Simulation summary

When Si(111), with one H on each top Si atom, after replacing 5.2 H per nm² by I (1.15 nm² cell) is calculated with r2SCAN+rVV10 (remark: from a provisional projection), the mean I-Si ICOHP (added I bonded to 1 Si) is -5.36 eV and the mean I-Si bond order ICOBI (added I bonded to 1 Si) is 0.95.